Crystal; Symmetry; Theory; Result
Gd₃O₁₂Y₅; P1; r²SCAN; "shear modulus 63.0 GPa; Young's modulus 165 GPa; Poisson ratio 0.31; density 6.04 g/cm³; hydrostatic bulk modulus 146 GPa; universal anisotropy index 0.11"
Cu₂RuSc₃; P4/mmm; r²SCAN; bulk modulus 110 GPa
CoIMgO₆; P312; r²SCAN; "electron density of states mass 3.3 m_e; effective density of conduction states at 300 K 1.5e+20 per cm³; distance to the next conduction band 0.32 eV; hole mass 4.4 m_e; hole density of states mass 7.7 m_e; effective density of valence states at 300 K 5.3e+20 per cm³"
CCaFe₂Ga₂; P4/mmm; r²SCAN; "electrons per atom (filled shells, C 2p) 3.4; band centre from the Fermi level (filled shells, C 2p) -4.46 eV"